Computed values

Crystal & Symmetry & System & Functional & Remark & Result \\
\hline
FeCoPdNi & Pmmm & - & SevenNet-l3i5 (machine-learned potential) & - & Voigt–Reuss–Hill shear modulus 67.26 GPa; Young's modulus (Voigt–Reuss–Hill average) 177.3 GPa \\
RbRe2O6 & Fd-3m & - & HSE06 hybrid DFT & - & maximum site-projected spin moment 1.330 μ_B \\
AgCu2Br3 & I-4m2 & - & DFT (PBEsol) & - & mass per unit volume 5.517 g/cm3; average nearest-neighbor distance ⟨d_NN⟩ 2.458 angstrom; unit-cell parameter a 3.996 angstrom; unit-cell edge length c 17.90 angstrom; ⟨d⟩ from the Br site to its 4 NNs 2.497 angstrom \\
Li2TaNbO6 & R-3 & -1.5% uniaxial strain along [1-100] & DFT (PBE) & doubtful & reciprocal of the direction-averaged inverse hole effective mass 1.761 m_0 \\